Calculated properties

TaAg5Pt3 (Imm2); PET-OMAD-S (machine-learned potential) (remark: doubtful: the cell and its end members may not have kept one structure); energy of mixing from TaPt8 and TaAg8 in the I4/mmm structure: -65.79 meV/atom
orthorhombic TaAg6Pt2 (No. 71); PET-OMAD-S (machine-learned potential) (remark: doubtful: the cell and its end members may not have kept one structure); energy of mixing from TaPt8 and TaAg8 in the I4/mmm structure: 37.03 meV/atom